amorphous indium gallium zinc oxide with an atomic ratio of In:Ga:Zn = 3:2:1, In atom (bonded to 6 O at 2.07 to 2.50 Å), undefected host, quenched structure no. 6; HSE06 on r2SCAN geometries (remark: such values missed their lab check, which had only other elements; a learned potential made the glass); ¹¹⁵In quadrupolar coupling constant C_Q: -267 MHz
non-crystalline In-Zn oxide of metal composition In:Zn = 5:1, In atom (bonded to 5 O; 3.71 Å from the defect) at an O vacancy holding one H (charge +1; as H on metal; the missing O was bonded to 3 In and 1 Zn; nearest metals In at 2.1 Å, In at 2.2 Å, In at 2.6 Å, Zn at 3.3 Å and In at 3.4 Å); DFT-r2SCAN (remark: such values missed their lab check, which had only other elements; a learned potential made the glass; the sign means little, as η is near 1); ¹¹⁵In quadrupolar coupling constant C_Q: 118 MHz; η (EFG): 0.91
amorphous indium gallium zinc oxide with an atomic ratio of In:Ga:Zn = 3:1:1, In atom (bonded to 6 O; 3.54 Å from the defect) (the higher in coupling of 2 such) at an O vacancy with one H 2.1 Å away (charge -1; as H on metal; the missing O was bonded to 1 In and 3 Zn; the metals nearest to the vacant site are Zn at 1.6 Å, Zn at 1.9 Å, In at 2.0 Å, Zn at 2.7 Å and Zn at 3.3 Å); HSE06 on r2SCAN geometries (remark: such values missed their lab check, which had only other elements; a learned potential made the glass; it may ionize in a larger cell; metals trap two of the electrons, and in HSE06 such forms are almost never as stable as charge +1); ¹¹⁵In quadrupolar coupling constant C_Q: 228 MHz
non-crystalline In2O3, In atom (bonded to 6 O at 2.12 to 2.23 Å) (the lower in coupling of 2 such), undefected host, quenched structure no. 6; HSE06 on r2SCAN geometries (remark: such values missed their lab check, which had only other elements; a learned potential made the glass; the sign means little, as η is near 1); ¹¹⁵In quadrupolar coupling constant C_Q: -126 MHz
non-crystalline In-Ga oxide of metal composition In:Ga = 2:1, In atom (bonded to 5 O; to 6 O without the defect; 2.09 Å from the defect) at an O vacancy (charge 0; the missing O was bonded to 2 In and 2 Ga; nearest metals In at 1.8 Å, Ga at 1.8 Å, In at 2.1 Å, Ga at 2.3 Å and Ga at 3.7 Å); HSE06 on r2SCAN geometries (remark: such values missed their lab check, which had only other elements; a learned potential made the glass; the sign means little, as η is near 1); ¹¹⁵In quadrupolar coupling constant C_Q: 267 MHz
non-crystalline In-Ga oxide of metal composition In:Ga = 3:1, In atom (bonded to 5 O; to 6 O without the defect; 2.82 Å from the defect) at interstitial H (charge -1; as a hydroxyl; nearest metals In at 2.4 Å, In at 2.6 Å, In at 2.8 Å, In at 2.8 Å and In at 3.5 Å); HSE06 on r2SCAN geometries (remark: such values missed their lab check, which had only other elements; a learned potential made the glass; it may ionize in a larger cell; metals trap two of the electrons, and in HSE06 such forms are almost never as stable as charge +1; includes a lasting rearrangement of the glass); ¹¹⁵In quadrupolar coupling constant C_Q: 178 MHz
amorphous In-Zn oxide (In:Zn = 2:1), In atom (bonded to 5 O; 3.57 Å from the defect) at an O vacancy (charge 0; the missing O was bonded to 3 In and 1 Zn; nearest metals In at 1.2 Å, In at 2.2 Å, In at 2.4 Å, Zn at 2.6 Å and In at 3.6 Å); LAK on r2SCAN geometries (remark: such values missed their lab check, which had only other elements; a learned potential made the glass; it may ionize in a larger cell); ¹¹⁵In quadrupolar coupling constant C_Q: -130 MHz
amorphous indium gallium zinc oxide with an atomic ratio of In:Ga:Zn = 2:3:1, In atom (bonded to 6 O; 2.51 Å from the defect) at an O vacancy (charge 0; the missing O was bonded to 3 In; nearest metals In at 1.8 Å, In at 2.0 Å, In at 2.5 Å, Zn at 3.4 Å and Ga at 3.5 Å); DFT-r2SCAN (remark: such values missed their lab check, which had only other elements; a learned potential made the glass); ¹¹⁵In quadrupolar coupling constant C_Q: 210 MHz; η (EFG): 0.26
amorphous In-Ga-Zn oxide (In:Ga:Zn = 2:1:3), In atom (bonded to 5 O; to 6 O without the defect; 2.20 Å from the defect) at an O vacancy holding one H (charge -1; as H on metal; the missing O was bonded to 2 In, 1 Ga and 1 Zn; nearest metals In at 1.8 Å, In at 2.2 Å, Ga at 2.4 Å, Zn at 2.8 Å and Zn at 3.4 Å); DFT-r2SCAN (remark: such values missed their lab check, which had only other elements; a learned potential made the glass; it may ionize in a larger cell; metals trap two of the electrons, and in HSE06 such forms are almost never as stable as charge +1; includes a lasting rearrangement of the glass); ¹¹⁵In quadrupolar coupling constant C_Q: 232 MHz; η (EFG): 0.80
amorphous indium gallium zinc oxide with an atomic ratio of In:Ga:Zn = 5:1:6, In atom (bonded to 5 O; 2.24 Å from the defect) at an O vacancy (charge +2; the missing O was bonded to 1 In and 2 Zn; nearest metals In at 2.2 Å, Zn at 2.7 Å, Zn at 2.8 Å, Zn at 2.8 Å and Zn at 3.0 Å); LAK on r2SCAN geometries (remark: such values missed their lab check, which had only other elements; a learned potential made the glass; includes a lasting rearrangement of the glass; the sign means little, as η is near 1); ¹¹⁵In quadrupolar coupling constant C_Q: 296 MHz